Calculated properties

amorphous HfO2 with 6.7 OH per nm², then modified (OH replaced by F: 3.3 per nm²), recoil ejection of HfF2 from the surface, kick along the outward normal to the group HfF2 as a whole with ligands that it shared with its neighbours, which has 4 Hf-O and 1 F-Hf bonds to the surface and whose Hf lies 1.91 Å below the highest atom, 1.19 nm² cell at 0 K; r²SCAN molecular dynamics (remark: not checked against measurements; a learned potential made the glass); estimated outward kinetic energy of the ejected HfF2(OH)2 after a recoil of 14.66 eV 0.76 eV; estimated outward kinetic energy of the ejected HfF2(OH)2 after a recoil of 16.08 eV 1.94 eV; estimated outward kinetic energy of the ejected HfF2(OH)2 after a recoil of 23.78 eV 8.29 eV
α-cristobalite SiO2(101) surface with 4.9 single silanol groups/nm², reaction Y-O-H* + AlMe3 → Y-O-AlMe2* + CH4 (next cycle's ligand exchange; following O-H* + YCp3 → O-Y(C5H5)2* + CpH and then O-Y(C5H5)2* + H2O → O-Y(C5H5)(OH)* + CpH and then O-Y(C5H5)(OH)* + H2O → O-Y(OH)2* + CpH; the grafted Y is bonded to three O and one OH of the surface), simulation cell of area 1.63 nm²; r²SCAN+rVV10 (remark: a surface group had already gained or lost an atom, unlike in the equation; the starting fragment isn't quite the equation's); TS bond length of the new H-C bond 1.44 Å; TS bond length of the new Al-O bond 1.79 Å; saddle-point distance R(O···H) of the bond broken in the reaction 1.24 Å; saddle-point distance R(Al···C) of the bond broken in the reaction 2.15 Å; lower limit for the imaginary reaction-coordinate frequency of the activated complex 1292 cm-1
NbC [Fm-3m], interstitial N, most stable site, N next to 1 C, N taken from NH3 with release of H2; r²SCAN (remark: not checked against measurements; the defect's cell may have distorted, which slightly raises its energy); solution energy without ZPE correction 4.63 eV; zero-point-corrected energy of solution ΔE_sol 4.25 eV
reactant complex of the gas-phase ligand exchange Cu(acac)2 + SiCl4 → Cu(acac)Cl + SiCl3OC(CH3)(CHC(CH3)(O)), doublet; acac: acetylacetonate; PW6B95-D3(BJ)//ωB97X-D3(BJ) (remark: not checked against measurements); H(298 K) − ΣH(free reactants, 298 K) -24.7 kJ mol⁻¹
interstitial La in amorphous Si4O5N2, +1 charge state, average over supercells; r²SCAN (remark: not checked against measurements; a learned potential made the glass; a lower path may be missing); Em (10 Å, from lowest-energy site) 4.12 eV
the transition state of the gas-phase protolysis InH2F + H2 → InH3 + HF, singlet path; ωB97X-D3(BJ); d(In–F) of the breaking bond 2.21 Å; breaking-bond In-F MBO 0.38; length of the H-H bond being cleaved 1.02 Å; Mayer bond order of the scissile H–H bond 0.46; forming In–H bond length 1.97 Å; MBO of the forming In–H bond 0.47
lone Ti adatom at a square-microfaceted A step on Al(111); RPBE (remark: the adatom is metastable, as it's lower once it enters or rearranges the surface); energy at the lower step edge relative to the terrace -1.110 eV
ordered Hf0.5Zr0.5O2 [Pc], Cr dopant on a Hf site, polar orthorhombic phase, Hf and Zr in alternate (001) planes, charge -2, spin 2, about C1 symmetry, nucleus: O with 1 Cr at 2.05 Å, 1 Hf at 2.07 Å and 1 Zr at 2.07 Å, 2.05 Å from the atom with the most spin; DD-PBE0 on HSE06 geometries; isotropic part of the ¹⁷O hyperfine tensor 2.25 MHz; ¹⁷O anisotropic HFCC A_aniso (A∥ = A_iso + 2A_aniso) 0.40 MHz; ¹⁷O CQ 1.58 MHz; atomic spin population (Voronoi partitioning) 0.030 electrons
Si-I, complex formed by B at a substitutional site and Pt at a substitutional site, total spin moment of 0 μB in the +1 charge state and 1 μB in the 0 charge state; r²SCAN (remark: such energies were too low in their lab check); vertical emission energy for radiative electron capture at charge state +1 0.55 eV; vertical optical transition energy for electron ionization at q = 0 0.68 eV; photon energy of vertical emission on hole capture at charge 0, if radiative 0.09 eV; Franck-Condon photoionization energy for hole release from charge +1 0.22 eV
cubic Y2O3, complex formed by a N dopant on an O site and a Si dopant on an Y site, lowest formation energy configuration for each q; r²SCAN (remark: not checked against measurements); relaxation volume in charge state +1 with the Fermi level at the valence band maximum -11.0 Å3; Ω_rel for q = +1 with EF at the conduction-band minimum -6.7 Å3
h-BN, complex formed by a Be dopant on a B site and a missing N atom, at the measured lattice, charge +2, atom: B with 2 N at 1.33 to 1.34 Å, 1.9 Å from the defect; r²SCAN ΔSCF (remark: such values missed their lab check, which had only other elements; less sure, as charge may have moved towards the hole); EB(B 1s) − EB(B 1s, perfect crystal) 3.33 eV; core-hole screening component of the boron 1s XPS chemical shift vs. the defect-free crystal -0.45 eV
alpha-Al2O3 [R-3c], interstitial Pt, charge -1, spin 1/2, about C1 symmetry, nucleus: Al with 4 O at 1.77 to 2.00 Å, 2.29 Å from the atom with the most spin; HSE (remark: this charge is never the stable one; the isotropic part lacks core polarization); principal ²⁷Al hyperfine coupling of smallest magnitude 119 MHz; ²⁷Al principal hyperfine constant Aii (middle in magnitude) 119 MHz; largest-magnitude principal value of the ²⁷Al hyperfine tensor 137 MHz